amorphous In-Ga-Zn oxide (In:Ga:Zn = 10:1:1), O atom (neighbours In at 2.08 Å (which has 6 O), In at 2.18 Å (6 O), In at 2.26 Å (6 O), In at 2.63 Å (5 O); 2.6 Å from the defect) at an O vacancy (charge 0; the missing O was bonded to 2 In and 1 Zn; nearest metals In at 1.7 Å, In at 1.9 Å, Zn at 2.1 Å, In at 3.4 Å and In at 3.5 Å), 1 eV broadening, energy scale calibrated to ZnO's measured peak by LAK with a full core hole on r2SCAN geometries (remark: not checked against measurements; a learned potential made the glass; it may ionize in a larger cell) → peak cross-section of the O K-edge absorption (1st of 4 peaks) 1.11 Mb, peak cross-section of the O K-edge absorption (2nd of 4 peaks) 0.66 Mb, peak cross-section of the O K-edge absorption (3rd of 4 peaks) 0.65 Mb, peak cross-section of the O K-edge absorption (4th of 4 peaks) 0.45 Mb
amorphous InGaZnO4 (cooled at 3 K/ps), O atom (neighbours Ga at 1.93 Å (which has 4 O), Ga at 1.98 Å (5 O), Zn at 2.06 Å (4 O), In at 2.33 Å (6 O); 2.44 Å from the defect) at an O vacancy (charge 0; the missing O was bonded to 1 In, 1 Ga and 2 Zn; nearest metals Zn at 1.4 Å, Zn at 1.7 Å, In at 2.3 Å, Ga at 2.7 Å and Ga at 3.1 Å), 1 eV broadening, energy scale calibrated to ZnO's measured peak by r2SCAN with a full core hole (remark: not checked against measurements; a learned potential made the glass; includes a lasting rearrangement of the glass) → peak cross-section of the O K-edge absorption (1st of 2 peaks) 1.45 Mb, peak cross-section of the O K-edge absorption (2nd of 2 peaks) 0.72 Mb
amorphous indium gallium zinc oxide with an atomic ratio of In:Ga:Zn = 1:1:2, O atom (of a hydroxyl; neighbours Zn at 2.14 Å (which has 5 O), In at 2.18 Å (6 O), In at 2.37 Å (6 O); H at 0.967 Å; 0.97 Å from the defect) at interstitial H (charge +1; as a hydroxyl; nearest metals Zn at 2.5 Å, Zn at 2.6 Å, In at 2.7 Å, In at 2.8 Å and Ga at 2.9 Å), spectrum broadened by 1 eV, photon energies calibrated using the experimental ZnO peak by LAK with a full core hole on r2SCAN geometries (remark: not checked against measurements; a learned potential made the glass; includes a lasting rearrangement of the glass) → peak cross-section of the O K-edge absorption (1st of 3 peaks) 1.24 Mb, peak cross-section of the O K-edge absorption (2nd of 3 peaks) 0.86 Mb, peak cross-section of the O K-edge absorption (3rd of 3 peaks) 0.44 Mb
a-InZnO (In:Zn = 1:1), O atom (neighbours Zn at 1.94 Å (which has 4 O), Zn at 2.06 Å (4 O), Zn at 2.16 Å (5 O), Zn at 2.19 Å (5 O), In at 2.36 Å (6 O)), melt-quench model no. 3, without defects, 1 eV smearing, energy calibration from the experimental ZnO peak position by r2SCAN with a full core hole (remark: not checked against measurements; a learned potential made the glass) → peak cross-section of the O K-edge absorption (1st of 4 peaks) 1.10 Mb, peak cross-section of the O K-edge absorption (2nd of 4 peaks) 0.73 Mb, peak cross-section of the O K-edge absorption (3rd of 4 peaks) 0.39 Mb, peak cross-section of the O K-edge absorption (4th of 4 peaks) 0.36 Mb